Within HSE06, an O vacancy with added H and F near the interface of SiO2 on the polar faces of 4H-SiC (in a-SiO2 0.9 Å from interface 1, the Si-face 4H-SiC(0001)/a-SiO2 interface) (remark: one site in one model; shallow levels aren't counted; its depth differs with its charge) is found to have a stable charge state at the VBM of 4H-SiC of 2 e and an equilibrium defect charge with EF aligned to the bottom of the conduction band of 4H-SiC of 0.00 e.